Simulation summary

Within ωB97M-V//ωB97X-D3(BJ), gaseous BaI (name: barium monoiodide) is found to have a weight of Ba-centered 6s orbitals in the relaxed anion's excess-electron orbital of 88 %, a fraction of the relaxed anion's excess-electron orbital outside the occupied free-atom shells of 9 % and a r.m.s. radius of the attached electron's orbital in the geometry-optimised anion of 3.2 Å.